DFT results

[PBEsol ΔSCF on r²SCAN+rVV10 geometries] adsorbate-free W(110), I atom (bonded to C, and to 2 W of the surface) of intact adsorbed EtI, at a coverage of 0.88/nm² (remark: not checked against measurements; at best metastable, as a reacted form is lower): core-level I 3d5/2 binding-energy shift (relative to I bonded to C in gaseous EtI, after adding the adsorbate-free surface's work function) = -0.70 eV
[PBEsol ΔSCF on r²SCAN+rVV10 geometries] bare cubic TaN(100), distorted, I atom (bonded to Hf, and to Ta of the surface; one of 4 alike) of intact adsorbed HfI4, coverage 0.65 per nm² (remark: not checked against measurements; the thin slab distorts; the surface is metastable, as it has a lower form; the slab is probably too thin, so it may be 0.4 eV off): core-level I 3d5/2 binding-energy shift (relative to I bonded to Hf in gaseous HfI4, after adding the adsorbate-free surface's work function) = -2.43 eV
[r²SCAN ΔSCF on r²SCAN+rVV10 geometries] Ir(111) with a quarter monolayer of O adsorbed at fcc hollows in a (2×2) pattern, I atom (in I3Ti; bonded to Ti, and to Ir of the surface; one of 2 alike) of reacted TiI4 (split into I3Ti (on Ir and O) and I (on Ir)), at a coverage of 0.98/nm² (remark: not checked against measurements; other products may be lower): core-level I 3d5/2 binding-energy shift (relative to I bonded to Ti in gaseous titanium tetraiodide, after adding the adsorbate-free surface's work function) = -1.54 eV, initial-state part of the I 3d5/2 shift (relative to I bonded to Ti in gaseous titanium tetraiodide, after adding the adsorbate-free surface's work function) = 0.67 eV, final-state (screening) part of the I 3d5/2 shift (relative to I bonded to Ti in gaseous titanium tetraiodide, after adding the adsorbate-free surface's work function) = -2.21 eV
[PBEsol ΔSCF on r²SCAN+rVV10 geometries] adsorbate-free Rh(111), I atom (bonded to Ti, and to 2 Rh of the surface) of intact adsorbed TiI4, at a coverage of 1.01/nm² (remark: not checked against measurements; partly dissociated, with a bond stretched by over 18%; at best metastable, as a reacted form is lower): core-level I 3d5/2 binding-energy shift (relative to I bonded to Ti in gaseous titanium tetraiodide, after adding the adsorbate-free surface's work function) = -1.02 eV
[r²SCAN ΔSCF on r²SCAN+rVV10 geometries] bare CoSi2(111) slab whose topmost trilayer is Si–Co–Si, I atom (in HfI3; bonded to Hf, and to Si of the surface; one of 2 alike) of reacted HfI4 (split into HfI3 (on Co and Si) and I (on Co and Si)), at a coverage of 0.91/nm² (remark: not checked against measurements; other products may be lower): core-level I 3d5/2 binding-energy shift (relative to I bonded to Hf in gaseous HfI4, after adding the adsorbate-free surface's work function) = -1.79 eV, initial-state part of the I 3d5/2 shift (relative to I bonded to Hf in gaseous HfI4, after adding the adsorbate-free surface's work function) = 0.63 eV, final-state (screening) part of the I 3d5/2 shift (relative to I bonded to Hf in gaseous HfI4, after adding the adsorbate-free surface's work function) = -2.42 eV
[HSE06 ΔSCF on r²SCAN+rVV10 geometries] bare (100)-oriented germanium surface with asymmetric dimers in a primitive (2×2) pattern, I atom (bonded to Ge of the surface; one of 2 alike) of reacted SiI4 (split into I2Si (on Ge) and 2 × I (on Ge)), at a coverage of 0.78/nm² (remark: not checked against measurements; other products may be lower): core-level I 3d5/2 binding-energy shift (relative to I bonded to Si in gaseous SiI4) = -2.70 eV
[PBEsol ΔSCF on r²SCAN+rVV10 geometries] α-cristobalite SiO2(101) with 4.9 single silanols per nm², I atom (bonded to Ga; accepting an H bond from O; one of 3 alike) of intact adsorbed GaI3, coverage 0.61 per nm² (remark: not checked against measurements): core-level I 3d5/2 binding-energy shift (relative to I bonded to Ga in gaseous GaI3) = -0.90 eV